When the NiSi$_2$/InGaP$_2$(001) interface is calculated with r2SCAN with HSE06 band edges (remark: this method failed a lab check: a barrier's change between two contacts on one III–V crystal; this method failed a lab check: a barrier's change between two nitrides or other such compounds on Si or Ge), the electron Schottky barrier is 1.13 eV and the hole Schottky barrier is 0.608 eV.
When Pm-3n Mo3Ge(111) on P63/mmc Zr2N2S(0001) is calculated with r2SCAN+rVV10 with HSE06 band edges (remark: this method failed a lab check: a barrier's change between two metals on one substrate), the electron Schottky barrier is 0.0488 eV and the hole Schottky barrier is 1.38 eV.
When an Al(111) [Fm$\bar{3}$m]/K$_3$AuO(110) [Pm$\bar{3}$m] stack is calculated with r2SCAN+rVV10 with HSE06 band edges (remark: this method failed a lab check: a barrier's change between two metals on one substrate), the electron Schottky barrier is 0.850 eV and the hole Schottky barrier is 0.558 eV.
When a MgAu(100) [Pm$\bar{3}$m]/LaOS(111) [Cmce] stack is calculated with r2SCAN+rVV10 with HSE06 band edges (remark: this method failed a lab check: a barrier's change between two metals on one substrate), the electron Schottky barrier is 1.04 eV and the hole Schottky barrier is 1.48 eV.
When a Ta(110) [Im$\bar{3}$m]/SnO$_2$(100) [P4$_2$/mnm] stack is calculated with r2SCAN+rVV10 with HSE06 band edges (remark: this method failed a lab check: a barrier's change between two metals on one substrate), the electron Schottky barrier is -0.556 eV and the hole Schottky barrier is 3.41 eV.
We ran r2SCAN+rVV10 with HSE06 band edges on Zn(0001) on a La$_2$O$_3$(0001) (A-type sesquioxide structure) substrate and found that its electron Schottky barrier is 2.03 eV.
When a PdSi(011) [Pnma]/CaTa$_4$O$_{11}$(11$\bar{2}$2) [P6$_3$22] stack is calculated with r2SCAN+rVV10 with HSE06 band edges (remark: this method failed a lab check: a barrier's change between two metals on one substrate), the electron Schottky barrier is 0.479 eV and the hole Schottky barrier is 4.47 eV.
When a Hf$_2$S(0001) [P6$_3$/mmc]/InSe(0001) [R3m] stack is calculated with r2SCAN+rVV10 with HSE06 band edges (remark: this method failed a lab check: a barrier's change between two metals on one substrate), the electron Schottky barrier is 0.892 eV and the hole Schottky barrier is 0.232 eV.